harmonic transition-state theory on RPBE//rev-vdW-DF2 predicts that cyclo[C(CH(CH2)2)CHCC(CH3)(O)CHCH](ads) + O(ads) → cyclo[C(CH(CH2)2)CCHC(CH3)(O)CCH](ads) + OH(ads) on Ru(10-15) has a 200 °C forward rate constant per site at unit coverages, log10(k/s⁻¹) of -1.5, a 300 °C forward rate constant per site at unit coverages, log10(k/s⁻¹) of 1.0, a 400 °C forward rate constant per site at unit coverages, log10(k/s⁻¹) of 2.8 and a log10(k_rev/s⁻¹) at 300 °C, per site at unit coverages of 3.5.
harmonic transition-state theory on optB88-vdW//rev-vdW-DF2 predicts that the reaction Mo((CH3)3CN)2* + O* → Mo(CH3C(CH2)(CH3)N)((CH3)3CN)* + OH* on Mo(110) (remark: the same calculation in rev-vdW-DF2 missed its lab check on barriers; a ligand is bound by another atom than usual) has a 200 °C forward rate constant per site at unit coverages, log10(k/s⁻¹) of -1.1, a 300 °C forward rate constant per site at unit coverages, log10(k/s⁻¹) of 1.3, a 400 °C forward rate constant per site at unit coverages, log10(k/s⁻¹) of 3.0 and a log10(k_rev/s⁻¹) at 300 °C, per site at unit coverages of 5.8.
harmonic transition-state theory on RPBE//rev-vdW-DF2 gives CH2N_ad → CH2_ad + N_ad on TiN(100) (mixed N and Ti termination) (remark: a much lower path may exist) a log10 kf(200 °C) in s⁻¹ of -19.2, a log10 kf(300 °C) in s⁻¹ of -13.7, a log10 kf(400 °C) in s⁻¹ of -9.9 and a log10(k_rev/s⁻¹) at 300 °C, per site at unit coverages of 8.0.
harmonic transition-state theory on rev-vdW-DF2 gives the elementary step *TaI → *Ta + *I on the Si-terminated (10-12) surface of TaSi2 (remark: this method missed its lab check on barriers; the surface itself rearranges) a log10 kf(200 °C) in s⁻¹ of -3.6, a log10 kf(300 °C) in s⁻¹ of -0.8, a log10 kf(400 °C) in s⁻¹ of 1.1 and a log10(k_rev/s⁻¹) at 300 °C, per site at unit coverages of 8.1.
harmonic transition-state theory on RPBE//rev-vdW-DF2 predicts that the reaction BI* → B* + I* on Cu(111) has a log10 kf(200 °C) in s⁻¹ of 1.9, a log10 kf(300 °C) in s⁻¹ of 3.7, a log10 kf(400 °C) in s⁻¹ of 5.0 and a log10(k_rev/s⁻¹) at 300 °C, per site at unit coverages of 9.2.
harmonic transition-state theory on RPBE//rev-vdW-DF2 gives the CH3CCHCCH3* fragmentation step giving CH3CCH* + CH3C* on a NiAl(110) slab with an Al/Ni mixed termination a log10 kf(200 °C) in s⁻¹ of 5.7, a log10 kf(300 °C) in s⁻¹ of 6.9, a log10 kf(400 °C) in s⁻¹ of 7.8 and a log10(k_rev/s⁻¹) at 300 °C, per site at unit coverages of 2.4.
harmonic transition-state theory on optB88-vdW//rev-vdW-DF2 predicts that the CH3N(CH)CH* fragmentation step giving CH3NCH* + CH* on a RhAl(110) slab with an Al/Rh mixed termination (remark: the same calculation in rev-vdW-DF2 missed its lab check on barriers) has a log10 kf(200 °C) in s⁻¹ of 3.2, a log10 kf(300 °C) in s⁻¹ of 5.0, a log10 kf(400 °C) in s⁻¹ of 6.3 and a log10(k_rev/s⁻¹) at 300 °C, per site at unit coverages of 2.3.
harmonic transition-state theory on optB88-vdW//rev-vdW-DF2 gives the surface dissociation step SiClF* + * → SiCl* + F* on Si/Ti-terminated Ti5Si3(0001) (remark: the same calculation in rev-vdW-DF2 missed its lab check on barriers; the program warned about an electronic state; the barrier may be too low, as DFT didn't follow the whole path) a log10 kf(200 °C) in s⁻¹ of 9.4, a log10 kf(300 °C) in s⁻¹ of 10.0, a log10 kf(400 °C) in s⁻¹ of 10.5 and a log10(k_rev/s⁻¹) at 300 °C, per site at unit coverages of 4.0.